Simulation summary

| formula | symmetry | method | remark | formation energy [eV per atom] |
|---|---|---|---|---|
| CoCuAl2 | Fm-3m | DFT-LDA | doubtful: it includes the strain energy of another functional's geometry | -0.39 |